Computed values

[DFT (LDA)] BiAgSr (space group No. 186), cell parameters taken from CaAgBi (remark: without LO-TO splitting): highest zone-center phonon frequency = 164 cm⁻¹
[DFT-PBEsol] Pb3Mg2S3Se2 (space group R3m): elastic Debye temperature = 254.5 K
[HISS] Co2Al2Si (space group P-3m1), +1% uniaxial strain along [0001]: density of states within about 0.2 eV of the Fermi level = 0.384 states/eV per atom, energy relative to the unstrained cell = 0.880 meV/atom, uniaxial stress, positive in tension = 2.581 GPa
[DFT-r2SCAN] AuMnHf2 (space group No. 123), cell parameters taken from Hf2MoAu: calculated band gap = 0.00 eV